First-principles data

trigonal IrSrLiF6 in No. 149 / r2SCAN with spin–orbit coupling / SOC-induced split-off energy of the valence band 0.76 eV / spin-orbit-induced spin splitting in the valence band 14 meV / k-linear spin-splitting coefficient of the valence band 0.07 eV Å / spin-orbit-induced spin splitting in the conduction band 51 meV
B1 cesium fluoride / r2SCAN with spin–orbit coupling / SOC-induced split-off energy of the valence band 0.19 eV / spin-orbit-induced spin splitting in the valence band 0.00 meV / k-linear spin-splitting coefficient of the valence band 0.00 eV Å / spin-orbit-induced spin splitting in the conduction band 0.00 meV / spin-splitting coefficient α_CB 0.00 eV Å
cubic Sc4C3 in No. 220 / r2SCAN with spin–orbit coupling / SOC-induced split-off energy of the valence band 0.011 eV / spin-orbit-induced spin splitting in the valence band 0.00 meV / spin-orbit-induced spin splitting in the conduction band 0.00 meV
cubic GaCoMnTa in No. 216 / r2SCAN with spin–orbit coupling / SOC-induced split-off energy of the valence band 0.067 eV / spin-orbit-induced spin splitting in the valence band 0.00 meV / spin-orbit-induced spin splitting in the conduction band 0.00 meV
chalcopyrite MgGeSb2 / r2SCAN with spin–orbit coupling / SOC-induced split-off energy of the valence band 0.64 eV / spin-orbit-induced spin splitting in the valence band 7 meV / k-linear spin-splitting coefficient of the valence band 0.35 eV Å / spin-orbit-induced spin splitting in the conduction band 0.00 meV / spin-splitting coefficient α_CB 0.17 eV Å
Mg4SnGe in R-3m / r2SCAN with spin–orbit coupling / SOC-induced split-off energy of the valence band 0.38 eV / spin-orbit-induced spin splitting in the valence band 0.00 meV / k-linear spin-splitting coefficient of the valence band 0.00 eV Å / spin-orbit-induced spin splitting in the conduction band 0.00 meV / spin-splitting coefficient α_CB 0.00 eV Å
tetragonal GaZn2CuTe4 in No. 121 / r2SCAN with spin–orbit coupling / SOC-induced split-off energy of the valence band 0.62 eV / spin-orbit-induced spin splitting in the valence band 1 meV / k-linear spin-splitting coefficient of the valence band 0.07 eV Å / spin-orbit-induced spin splitting in the conduction band 0.00 meV
rhombohedral AcKTe2 in No. 166 / r2SCAN with spin–orbit coupling / SOC-induced split-off energy of the valence band 0.86 eV / spin-orbit-induced spin splitting in the valence band 0.00 meV / k-linear spin-splitting coefficient of the valence band 0.00 eV Å / spin-orbit-induced spin splitting in the conduction band 0.00 meV / spin-splitting coefficient α_CB 0.00 eV Å
Sr8P5Br in I-4 / r2SCAN with spin–orbit coupling / SOC-induced split-off energy of the valence band 0.064 eV / spin-orbit-induced spin splitting in the valence band 0.00 meV / spin-orbit-induced spin splitting in the conduction band 0.00 meV
Ca3LaSb3 in P213 / r2SCAN with spin–orbit coupling / SOC-induced split-off energy of the valence band 0.52 eV / spin-orbit-induced spin splitting in the valence band 0.00 meV / spin-orbit-induced spin splitting in the conduction band 16 meV
rhombohedral YLaBa3S6 in No. 167 / r2SCAN with spin–orbit coupling / SOC-induced split-off energy of the valence band 0.12 eV / spin-orbit-induced spin splitting in the valence band 0.00 meV / k-linear spin-splitting coefficient of the valence band 0.00 eV Å / spin-orbit-induced spin splitting in the conduction band 0.00 meV / spin-splitting coefficient α_CB 0.00 eV Å
cubic Mg4Se3S in No. 221 / r2SCAN with spin–orbit coupling / SOC-induced split-off energy of the valence band 0.34 eV / spin-orbit-induced spin splitting in the valence band 0.00 meV / k-linear spin-splitting coefficient of the valence band 0.00 eV Å / spin-orbit-induced spin splitting in the conduction band 0.00 meV / spin-splitting coefficient α_CB 0.00 eV Å